First-principles data

La/V co-substituted Pca2₁ HfO₂ (La on 6.25% of cation sites, V on 6.25% of cation sites), no applied stress, one SQS realization with cell contents Hf₂₈La₂V₂O₆₄ by DFT-r2SCAN (remark: linear only in small fields) -> average clamped static dielectric constant 31.6, εaa(0) at fixed strain, a being the long axis 30.8, κ along b (static, fixed strain) 29.4, low-frequency dielectric constant along [001], the polar axis, at constant strain 34.5
amorphous HfO2 on monolayer WSe2, W atom (bonded to 5 Se at 2.47 to 2.55 Å; 2.6 Å from the defect's centre; 3.0 Å into the monolayer WSe2 from the other interface) at a Se vacancy (charge -2; 1.6 Å into the monolayer WSe2 from the interface) in a stack by HSE06 ΔSCF on HSE06+D3(BJ) geometries (remark: atoms' shifts narrowly missed their lab check; one small model of the interface) -> change in the same atom's W 4f binding energy on introducing the defect -1.40 eV
gaseous AlHPh, name: hydrido(phenyl)aluminium by G0W0@ωB97X-D3(BJ)//ωB97X-D3(BJ) (remark: not checked against measurements) -> binding energy of occupied level 1 counted down from the HOMO, degenerate levels counted once 7.7 eV, binding energy of occupied level 2 counted down from the HOMO, degenerate levels counted once 9.3 eV, binding energy of occupied level 3 counted down from the HOMO, degenerate levels counted once 10.2 eV, binding energy of occupied level 4 counted down from the HOMO, degenerate levels counted once 10.6 eV, binding energy of occupied level 5 counted down from the HOMO, degenerate levels counted once 12.2 eV, binding energy of occupied level 6 counted down from the HOMO, degenerate levels counted once 12.5 eV
oxygen vacancy near the a-La₂O₃/a-HfO₂ interface, site with 1 Hf and 2 La neighbors in amorphous La₂O₃, 1.5 Å away from interface 2 by DFT-HSE06 (remark: one site in one model; the glass itself may hold the carrier; this method missed its lab check) -> ε(+1/0) − E_VBM, a-La₂O₃ 3.99 eV, thermodynamic transition level (+1/0), energy below the conduction band minimum of amorphous La₂O₃ 0.73 eV, ε(+1/0) − E_VBM, a-HfO₂ 4.72 eV, thermodynamic transition level (+1/0), energy below the conduction band minimum of amorphous HfO₂ 0.83 eV
perovskite CaTiO3 with 4 Bi for Ca and 4 Sc for Ti in 8 formula units, one quasi-random cell, stress-free, space group Cc, pseudocubic axes a ≤ b ≤ c by r2SCAN+rVV10 (remark: not checked against measurements; the perovskite cell's tilts and polarity may come from its cation order; includes local shifts around the defects) -> average Ti polar off-centering along a 0.100 Å, avg. Ti polar shift ∥ b 0.100 Å, average polar displacement of Ti along c 0.134 Å
hydroxylated alpha-phase Al₂O₃ (0001) with 15.3 × 10¹⁴ bridging OH groups per cm², F atom (in HF, which has no bond to the surface; bonded to H; accepting an H bond from O, donating an H bond to O) of reacted atomic F (turned into HF (with H from the slab, with no bond to the surface)), coverage = 0.73/nm2 by r2SCAN+rVV10 (remark: other products may be lower) -> d(F–H) 0.97 Å, length of the hydrogen bond accepted from oxygen, measured between H and the acceptor 2.06 Å, H···O hydrogen-bond length (as donor) 1.54 Å, height relative to the topmost heavy atom of the surface before adsorption 2.2 Å
non-crystalline In–Ga–Zn oxide with [In]:[Ga]:[Zn] = 1:3:2, O atom (bonded to 1 In and 2 Ga at 1.85 to 2.34 Å), quenched sample no. 6, free of defects by DFT-r2SCAN (remark: such values missed their lab check; a learned potential made the glass) -> C_Q(¹⁷O) 5.14 MHz, ηQ 0.37
one adsorbed Ag atom on a (0001)-oriented Ru substrate compressed by 3% along both in-plane directions by RPBE (remark: not checked against measurements) -> activation energy for adatom hopping along the easiest direction 0.051 eV
diamond cubic silicon in Fd3̄m, complex of an Au substitutional and an In substitutional, charge 0, spin 1, about C3v symmetry, nucleus: Si with 4 Si at 2.35 to 2.36 Å, 7.73 Å from the atom with the most spin, mean of 6 alike by r2SCAN on HSE06 geometries (remark: the ground state is unsure; the isotropic part lacks core polarization) -> ²⁹Si isotropic hyperfine coupling constant -3.58 MHz, anisotropic part b of the silicon-29 hyperfine interaction (where A∥ = a + 2b) -0.94 MHz
amorphous Ga2O3, O atom (neighbours Ga at 1.85 Å (which has 4 O), Ga at 1.88 Å (5 O), Ga at 2.01 Å (5 O)), defect-free, quenched sample 8 by DFT-r2SCAN (remark: not checked against measurements; a learned potential made the glass) -> initial-state O 1s core-level binding energy shift relative to the O average in the defect-free film -0.08 eV
clean monoclinic HfO₂(1̄11) surface, surface Hf atom (bonded to 6 O, and to N of the adsorbate; 0.9 Å below the adsorbate-free surface's top heavy atom; one of 3 alike) beside the adsorbed product of the step Zr(NMe2)4 → Zr(NMe2)3* + NMe2*, coverage = 0.76/nm2 by r2SCAN ΔSCF on r2SCAN+rVV10 geometries (remark: its lab check passed, but had no case like this; the product may have lower forms; less sure for a transition metal in a compound) -> Hf 4f7/2 binding energy shift relative to the substrate peak -0.03 eV, initial-state Hf 4f7/2 chemical shift referenced to the substrate signal 0.00 eV, Hf 4f7/2 core-level shift from the substrate line (final-state part only) -0.03 eV
Y at the Σ9 symmetric tilt boundary with GB plane (221) and tilt axis [11̄0] in bcc Mo, solute coverage of one atom per 0.89 nm² by RPBE (remark: only its sign in r2SCAN was checked against measurements) -> effect of solute on work of separation, per solute atom, Rice-Wang (positive = cohesion-enhancing, negative = embrittling), ground-state solute site on either fracture surface -0.91 eV